Computed values

Calculations on the technetium–rhodium neutral-atom pair in isolation (pair energy minus the sum of the isolated-atom energies, lowest state found) with scalar-relativistic MP2 (remark: not checked against measurements; far from CCSD(T), as second order isn't enough) yield an interatomic potential at 1.4 Å of 18.69 eV, an interatomic potential at 1.5 Å of 7.946 eV, an interatomic potential at 1.6 Å of 1.513 eV, an interatomic potential at 1.8 Å of -3.544 eV and an interatomic potential at 2 Å of -4.914 eV.
With RPBE//rev-vdW-DF2, we obtain for the reaction H2* + F* → HF* + H* on Ru(0001) precovered with 5.9 I per nm² (cell cross-section 1.02 nm^2) (remark: not checked against measurements) a reaction energy relative to isolated adsorbed species, without coadsorbate interactions of 0.11 eV.
With DD-PBE0, we obtain for the O-site F dopant in amorphous InGaZnO (In/Ga/Zn = 2/1/1) (where the host O had one 1.87 Å bond to Ga and two bonds to In of 2.05 and 2.14 Å) (remark: a learned potential made the glass; not checked against measurements; one site in one model) a V_O filling energy per ½F2 (charge 0 vacant, +1 occupied, εF at the CBM, negative if energy is released) of -3.63 eV and a V_O filling energy per ½F2 (charge +2 vacant, +1 occupied, εF at the CBM, negative if energy is released) of -5.36 eV.
Calculations on the gas-phase dissociative ionization e⁻ + RhCp(SMe2) → Rh(SMe2)⁺ + Cp + 2 e⁻ with r²SCAN-D4//ωB97X-D3(BJ) (remark: not checked against measurements; a ground state's spin is unsure) yield a thermochemical threshold Eth(0 K) of 9.47 eV.
Calculations on cyclo[C(CH2)CHCHCHCH](ads) + O(ads) → cyclo[C(CH)CHCHCHCH](ads) + OH(ads) on Rh(111) with harmonic transition-state theory on r²SCAN+rVV10//rev-vdW-DF2 (remark: the same calculation in rev-vdW-DF2 missed its lab check on barriers; the slab's lower magnetic state isn't used) yield a log10 of the site-normalized forward rate constant in s⁻¹ at unit coverages, 200 °C of -4.1, a log10 of the site-normalized forward rate constant in s⁻¹ at unit coverages, 300 °C of -1.1, a log10 of the site-normalized forward rate constant in s⁻¹ at unit coverages, 400 °C of 1.0 and a 300 °C reverse rate constant per site at unit coverages, log10(k/s⁻¹) of 4.5.
With HSE06 on r²SCAN geometries, we obtain for a Ga atom (bonded to 4 O; 4.00 Å from the defect) at an O vacancy holding one H (charge +1; as H on metal; the missing O was bonded to 1 Ga and 2 Zn; nearest metals Ga at 1.7 Å, Zn at 2.0 Å, Ga at 3.0 Å, Zn at 3.1 Å and Ga at 3.7 Å) in a-InGaZnO4 at a low density of 5.53 g/cm³ (remark: such values missed their lab check; a learned potential made the glass) a ⁷¹Ga quadrupolar coupling constant C_Q of 32.7 MHz.
With r²SCAN, we obtain for the F_{i} defect in monoclinic ZrO2 (P21/c) (total magnetic moment 2 μB for q = +1 and 1 μB for q = 0, metastable configuration at q = 0) (remark: the same atoms are lower as another defect; such values missed their lab check) an effective mode energy in charge state +1, one-dimensional +1/0 configuration coordinate of 29 meV, a Franck–Condon shift dFC in charge state 0, from the geometry of charge state +1 of 1.19 eV, a S (q = 0, from the q = +1 geometry) of 30, an effective mode energy in charge state 0, one-dimensional +1/0 configuration coordinate of 35 meV and a PL band width W(0 K) for electron capture by the +1 state of 0.49 eV.
With transition-state theory on ωB97M-V//PBE0-D3(BJ) with Lindemann falloff, we obtain for the gas-phase reaction Al(N(CH3)2)2I → AlH(N(CH3)2)I + CH3NCH2 (remark: this method missed its lab check on main-group rates) a log10 k(T, p) in s⁻¹ for T = 300 °C, p = 100 Pa, bath gas N2 of -2.5.
Calculations on Mo/N-terminated β-Mo2N(001) with adsorbed MoO2 with RPBE//rev-vdW-DF2 (remark: the same calculation in rev-vdW-DF2 missed its lab check on binding energies) yield a G_ads (harmonic), 10 Pa, 200 °C of -3.48 eV, a G_ads (harmonic), 10 Pa, 300 °C of -3.19 eV and a G_ads (harmonic), 10 Pa, 400 °C of -2.90 eV.
Calculations on O-site N in amorphous In-Ga mixed oxide ([In]:[Ga] = 1:5) (at an O site with original Ga–O bond lengths of 1.84, 1.90 and 1.98 Å) with r²SCAN (remark: a learned potential made the glass; not checked against measurements, and a related check on crystals missed; a single hole may be bound too weakly; one site in one model; includes a lasting rearrangement of the glass) yield a U_eff of -0.02 eV.
Calculations on the reaction Hf-O + CH3OH → Hf-OCH3 + H-O of one molecule with one Hf-O bond in glassy HfO2 (at one representative 2.17 Å Hf–O bond, attacked Hf coordinated by 7 O, leaving O by 4 Hf at 101°, 106° and 130° to that bond) with r²SCAN+rVV10 (remark: a learned potential made the glass; other bonds change too; the attacked bond doesn't fully break) yield a change in zero-point energy on reaction (from the free molecule and the empty glass) of 0.19 eV.
Calculations on substitutional Zr on the Al site at the 180° domain wall lying in the (10-10) plane of wurtzite AlN (inversion boundary IDB* with zigzag structure, defect with q = +1, periodic wall area 185 Å² per defect, wall moved without bending) with HSE06 on r²SCAN+rVV10 geometries (remark: not checked against measurements) yield an Eb of the pristine domain wall (same wall area) of 5.947 eV.
Calculations on the step CoCl* + H* ⟶ HCl* + Co* on the mixed Co/Si-terminated CoSi(100) slab with harmonic transition-state theory on optB88-vdW//rev-vdW-DF2 (remark: the same calculation in rev-vdW-DF2 missed its lab check on barriers; the saddle is mainly another motion than the bond's breaking) yield a log10 of the site-normalized forward rate constant in s⁻¹ at unit coverages, 200 °C of -4.9, a log10 of the site-normalized forward rate constant in s⁻¹ at unit coverages, 300 °C of -1.5, a log10 of the site-normalized forward rate constant in s⁻¹ at unit coverages, 400 °C of 0.9 and a 300 °C reverse rate constant per site at unit coverages, log10(k/s⁻¹) of 12.6.
Calculations on Sb on Si's site in Si2N2O (Cmc21) (charge 0, spin 1/2, about C1 symmetry, nucleus: Si with 1 O at 1.64 Å and 3 N at 1.71 to 1.73 Å, 3.09 Å from the atom with the most spin) with r²SCAN on HSE06 geometries yield a net unpaired spin inside the atomic Voronoi polyhedron of 0.000 electrons.
With r²SCAN+rVV10//rev-vdW-DF2, we obtain for the reaction O2* → 2 O* on N/Ti-terminated TiN(100) (remark: not checked against measurements) a reaction energy relative to isolated adsorbed species, without coadsorbate interactions of -3.39 eV.
Calculations on gaseous CoF(CO)3 (name: tricarbonylfluorocobalt) with binary-encounter-Bethe (BEB) theory on Hartree-Fock orbitals with an ωB97M-V threshold (remark: not checked against measurements; Hartree-Fock's electronic state may differ from DFT's; a ground state's spin is unsure) yield an electron-impact total ionization cross section (TICS) at 70 eV of 9.82 Å², an electron-impact total ionization cross section (TICS) at 100 eV of 10.5 Å², an electron-impact total ionization cross section (TICS) at 200 eV of 9.72 Å², an electron-impact total ionization cross section (TICS) at 500 eV of 6.51 Å² and an electron-impact total ionization cross section (TICS) at 1000 eV of 4.18 Å².